When AlGaBi₂S₄ (C2/m) is calculated with r2SCAN (remark: doubtful: it includes the strain energy of another functional's geometry), the energy of mixing from AlBiS2 and GaBiS2 in the C2/c structure is 1.113 meV/atom.
When AlGa₃Bi₄S₈ (P1̄) is calculated with PBEsol, the energy of mixing from AlBiS2 and GaBiS2 in the C2/c structure is 1.417 meV/atom.